When atomic H adsorbed on Rh(211) precovered with 7.5 C per nm² (1.07 nm² cell) is calculated with RPBE//rev-vdW-DF2 (remark: the same calculation in rev-vdW-DF2 missed its lab check on clean surfaces; the surface itself rearranges; the search may have missed a lower arrangement of the layer; may include a further rebuilding of the surface), the formation energy (against H2(g)) is -0.46 eV and the change in adsorption energy from the clean surface (positive if weaker) is -0.03 eV.
We ran rev-vdW-DF2 on SiH₃ on NbSi₂(101̄2) with Si termination and an F precoverage of 16.3 per nm² (1.53 nm² of surface per periodic cell) (remark: this method missed its lab check on clean surfaces; the surface itself rearranges; the layer rearranges into a higher form than its reference, and a lower one may exist; the layer has a lower arrangement that the search missed; may include a further rebuilding of the surface) and found that its formation energy (against SiH4(g) and H2(g)) is 0.43 eV and its change in adsorption energy from the clean surface (positive if weaker) is 1.34 eV.
When CF* on I-precovered Ru(0001), 5.9 I nm⁻² (1.02 nm² of surface per periodic cell) is calculated with RPBE//rev-vdW-DF2 (remark: the same calculation in rev-vdW-DF2 missed its lab check on clean surfaces), the formation energy (against CH4(g), HF(g) and H2(g)) is 2.17 eV and the change in adsorption energy from the clean surface (positive if weaker) is 0.59 eV.
We ran r2SCAN+rVV10//rev-vdW-DF2 on cyclo[C(CH₃)(SiCl)CHCHCHCH] species on Si-terminated ZrSi₂(021) (indexed in the c < a < b cell) (remark: the same calculation in rev-vdW-DF2 missed its lab check) and found that its formation energy (against CH4(g), SiH4(g), HCl(g) and H2(g)) is 5.29 eV.
When an O vacancy near the interface of orthorhombic HfO2(100) on amorphous SiO2 (4.5 Å into the orthorhombic HfO2 from interface 1, at a site bonded to 3 Hf, Fermi level at the VBM of orthorhombic HfO2, against O2 molecules) is calculated with DFT (r2SCAN) (remark: one site in one model; not checked against measurements), the formation energy (charge +1) is 3.42 eV, the formation energy (charge 0) is 6.89 eV, the formation energy (charge -1) is 11.51 eV and the formation energy (charge -2) is 15.91 eV.
We ran r2SCAN+rVV10//rev-vdW-DF2 on SiHI₂(ads) on (Ni,Si)-terminated NiSi(111) with Cl preadsorbed at 6.9 nm⁻² (1.16 nm² of surface per periodic cell) (remark: the same calculation in rev-vdW-DF2 missed its lab check on clean surfaces) and found that its formation energy (against HI(g), SiH4(g) and H2(g)) is -1.73 eV.
When H_i close to the Si(001)–HfO₂ boundary (0.2 Å into the Si from interface 1, the upper (001) face of Si against HfO2, bonded to 1 O at charge +1, bonded to 2 Hf at charge -1, Fermi level at the VBM of Si, against H2 molecules) is calculated with HISS (remark: one site in one model; its depth differs with its charge; not checked against measurements), the formation energy (charge +1) is -1.45 eV and the formation energy (charge -1) is 1.89 eV.
We ran HISS on a Si vacancy near the SiO₂ interface with fully relaxed (001)-oriented Si₀.₇₅Ge₀.₂₅ (1.2 Å into the Si0.75Ge0.25 from interface 1, at a site bonded to 1 Ge + 1 O + 2 Si, Fermi level at the VBM of Si0.75Ge0.25, against Si) (remark: one site in one model; includes a wider rearrangement of the stack; its rebonding leaves an atom further out short of a bond; not checked against measurements) and found that its formation energy (charge 0) is 3.02 eV.
When SiH3SiHSiH3 adsorbed on Si-terminated IrSi(011) (axes b < a < c) precovered with 4.4 PF3 per nm² (1.57 nm² of surface per periodic cell) is calculated with RPBE//rev-vdW-DF2 (remark: the same calculation in rev-vdW-DF2 missed its lab check on clean surfaces; an adsorbate has partly split), the formation energy (against SiH4(g) and H2(g)) is 1.34 eV.
When NH2NH adsorbed on Ir(211) precovered with 1.6 (EtCp) per nm² (1.82 nm² cell) is calculated with optB88-vdW//rev-vdW-DF2 (remark: the same calculation in rev-vdW-DF2 missed its lab check on clean surfaces), the formation energy (against NH3(g) and H2(g)) is 0.32 eV.
When interstitial H near the SiO₂ interfaces with the +c and −c polar faces of 4H-SiC (interface model 3) (2.0 Å into the amorphous SiO2 from interface 2, the C face, (000-1), of 4H-SiC against SiO2, bonded to 1 C at charge +1, bonded to 1 C at charge -1, Fermi level at the VBM of 4H-SiC, against H2 molecules) is calculated with HISS (remark: one site in one model; includes a wider rearrangement of the stack; its depth differs with its charge; not checked against measurements), the formation energy (charge -1) is 1.70 eV.
We ran rev-vdW-DF2 on AlHI on Al-terminated Ni₂Al₃(101̄1) (remark: this method missed its lab check) and found that its formation energy (against Al(s) and HI(g)) is -2.04 eV.